{"compound": "PdTe₂", "space_group": "No. 164", "method": "r2SCAN", "shear modulus [GPa]": 22, "Young's modulus [GPa]": 58}
{"compound": "VMoCoAgZnSi", "space_group": "P-1", "method": "r2SCAN", "energy of formation [eV per atom]": -0.22}
{"compound": "Nb₂LiO₄", "space_group": "No. 58", "method": "r2SCAN", "energy of formation [eV per atom]": -2.58}
{"compound": "3R-CaGe₂", "space_group": "No. 166", "method": "r²SCAN+rVV10", "volume [Å³ per atom]": 23.6}
{"compound": "Bi₂CaSiO₆", "space_group": "No. 2", "method": "r2SCAN", "net moment [μB per atom]": 0.00}
{"compound": "AlGa₂Fe", "space_group": "No. 14", "method": "r2SCAN", "density [g/cm³]": 5.99, "energy above competing phases [meV/atom]": -3, "cohesive energy [eV/atom]": 3.63}
{"compound": "ZnAg₂Tc", "space_group": "No. 10", "method": "r2SCAN", "volume [Å³ per atom]": 15.6}
{"compound": "Hf₂CuO₅", "space_group": "No. 1", "method": "r2SCAN", "calculated least direct gap [eV]": 0.70}
{"compound": "YSi2N3", "space_group": "Ima2", "method": "r2SCAN", "calculated band gap [eV]": 1.49}
{"compound": "TlSe-type InTlSe₂", "method": "an optimally tuned hybrid (PBE-based)", "tuned share of exact exchange at short range [%]": 26.3, "spread of the Wannier function that it's tuned on [Å²]": 3.32}
{"compound": "TiGeSi", "space_group": "Cmcm", "method": "r2SCAN", "energy of formation [eV per atom]": -0.47}
{"compound": "VScN₂", "space_group": "No. 227", "method": "PBEsol", "calculated band gap [eV]": 0.00}
{"compound": "GaSn3As5", "space_group": "R3m", "method": "r²SCAN+rVV10", "calculated band gap [eV]": 0.00}
{"compound": "WZr₂N₄", "space_group": "No. 59", "method": "r2SCAN", "density [g/cm³]": 8.09, "cohesive energy [eV/atom]": 6.82, "states at Fermi level [per eV per atom]": 0.18}
{"compound": "AlSiNSeF₂", "space_group": "No. 9", "method": "r²SCAN+rVV10", "energy of formation [eV per atom]": -2.23}
{"compound": "GaSiO₅B", "space_group": "No. 14", "method": "r2SCAN", "calculated least direct gap [eV]": 5.05}
{"compound": "TlAlSe2", "space_group": "C2/c", "method": "r²SCAN+rVV10", "volume [Å³ per atom]": 27.7}
{"compound": "Sn₂O₃", "space_group": "No. 14", "method": "r²SCAN+rVV10", "net moment [μB per atom]": 0.00}
{"compound": "PtMgSc₃P₅", "space_group": "No. 63", "method": "r²SCAN+rVV10", "density [g/cm³]": 4.60, "energy above competing phases [meV/atom]": 93, "cohesive energy [eV/atom]": 5.09, "states at Fermi level [per eV per atom]": 0.15}
{"compound": "CuMnN", "space_group": "P4/mmm", "method": "r2SCAN", "volume [Å³ per atom]": 10.5}
{"compound": "(100) CoGe surface", "space_group": "No. 14", "method": "r2SCAN", "work function [eV]": 4.98}
{"compound": "CoGaGe2", "space_group": "R-3m", "method": "r2SCAN", "energy of formation [eV per atom]": -0.04}
{"compound": "MoV₃Ba₂O₄F₁₇", "space_group": "No. 1", "system": "start: r²SCAN", "method": "G₀W₀@r²SCAN", "least direct gap by G0W0 from r2SCAN [eV]": 7.50, "excess of the least direct gap over the band gap by G0W0 from r2SCAN [eV]": 0.00}
{"compound": "L12 SnPt₃", "method": "r2SCAN", "net moment [μB per atom]": 0.00}